* Hf$_{4}$NiRh (space group I422, No. 97): r2SCAN plasma energy 2.73 eV, √⟨v_F²⟩ 1.98 ×10⁵ m/s, figure of merit ρ$_{0λ}$ 14.3 ×10⁻¹⁶ Ω m², smallest principal plasma frequency 2.67 eV, max. plasma freq. 2.83 eV, ρλ along the most favorable axis 13.6 ×10⁻¹⁶ Ω m²
* NaCuCrS3 (space group P21/m): r2SCAN plasma energy 1.68 eV, √⟨v_F²⟩ 2.50 ×10⁵ m/s, figure of merit ρ$_{0λ}$ 46.5 ×10⁻¹⁶ Ω m², smallest principal plasma frequency 0.40 eV, max. plasma freq. 2.63 eV, ρλ along the most favorable axis 19.4 ×10⁻¹⁶ Ω m²
* YSc2Rh3 (space group P4/mmm): r2SCAN plasma energy 4.64 eV, √⟨v_F²⟩ 6.44 ×10⁵ m/s, figure of merit ρ$_{0λ}$ 15.8 ×10⁻¹⁶ Ω m², smallest principal plasma frequency 4.43 eV, max. plasma freq. 5.04 eV, ρλ along the most favorable axis 13.1 ×10⁻¹⁶ Ω m²
* Co$_{2}$CuNi$_{4}$ (space group R$\bar{3}$m, No. 166): r2SCAN plasma energy 6.91 eV, √⟨v_F²⟩ 4.66 ×10⁵ m/s, figure of merit ρ$_{0λ}$ 5.95 ×10⁻¹⁶ Ω m², smallest principal plasma frequency 5.54 eV, max. plasma freq. 7.51 eV, ρλ along the most favorable axis 4.68 ×10⁻¹⁶ Ω m²
* Ca2Au3Sn2 (space group R-3m): r2SCAN plasma energy 3.70 eV, √⟨v_F²⟩ 5.98 ×10⁵ m/s, figure of merit ρ$_{0λ}$ 23.7 ×10⁻¹⁶ Ω m², smallest principal plasma frequency 3.04 eV, max. plasma freq. 3.99 eV, ρλ along the most favorable axis 20.6 ×10⁻¹⁶ Ω m²
* Ti2TaIn (space group P4/mmm): r2SCAN plasma energy 3.32 eV, √⟨v_F²⟩ 3.49 ×10⁵ m/s, figure of merit ρ$_{0λ}$ 16.4 ×10⁻¹⁶ Ω m², smallest principal plasma frequency 1.96 eV, max. plasma freq. 3.82 eV, ρλ along the most favorable axis 12.8 ×10⁻¹⁶ Ω m²
* IrRh$_{2}$Zr (space group P4/mmm, No. 123): r2SCAN plasma energy 6.22 eV, √⟨v_F²⟩ 5.60 ×10⁵ m/s, figure of merit ρ$_{0λ}$ 7.59 ×10⁻¹⁶ Ω m², smallest principal plasma frequency 6.01 eV, max. plasma freq. 6.63 eV, ρλ along the most favorable axis 6.85 ×10⁻¹⁶ Ω m²
* Ir$_{8}$MnRh$_{2}$ (space group C2/m, No. 12): r2SCAN plasma energy 4.83 eV, √⟨v_F²⟩ 3.69 ×10⁵ m/s, figure of merit ρ$_{0λ}$ 8.53 ×10⁻¹⁶ Ω m², smallest principal plasma frequency 4.36 eV, max. plasma freq. 5.26 eV, ρλ along the most favorable axis 7.23 ×10⁻¹⁶ Ω m²
* Ru$_{2}$Ta$_{3}$V (space group Cmmm, No. 65): r2SCAN plasma energy 3.01 eV, √⟨v_F²⟩ 3.38 ×10⁵ m/s, figure of merit ρ$_{0λ}$ 20.8 ×10⁻¹⁶ Ω m², smallest principal plasma frequency 2.92 eV, max. plasma freq. 3.13 eV, ρλ along the most favorable axis 19.2 ×10⁻¹⁶ Ω m²
* FeGe$_{2}$Zr$_{3}$ (space group Pnma, No. 62): r2SCAN plasma energy 1.63 eV, √⟨v_F²⟩ 2.07 ×10⁵ m/s, figure of merit ρ$_{0λ}$ 40.3 ×10⁻¹⁶ Ω m², smallest principal plasma frequency 1.52 eV, max. plasma freq. 1.73 eV, ρλ along the most favorable axis 35.8 ×10⁻¹⁶ Ω m²
* AuFe$_{3}$Pd$_{6}$ (space group P2$_{1}$/m, No. 11): r2SCAN plasma energy 4.30 eV, √⟨v_F²⟩ 4.49 ×10⁵ m/s, figure of merit ρ$_{0λ}$ 17.3 ×10⁻¹⁶ Ω m², smallest principal plasma frequency 4.04 eV, max. plasma freq. 4.49 eV, ρλ along the most favorable axis 15.5 ×10⁻¹⁶ Ω m²
* Al$_{4}$Ga$_{2}$La (space group Cmmm, No. 65): r2SCAN plasma energy 5.42 eV, √⟨v_F²⟩ 6.64 ×10⁵ m/s, figure of merit ρ$_{0λ}$ 12.3 ×10⁻¹⁶ Ω m², smallest principal plasma frequency 4.98 eV, max. plasma freq. 5.69 eV, ρλ along the most favorable axis 11.8 ×10⁻¹⁶ Ω m²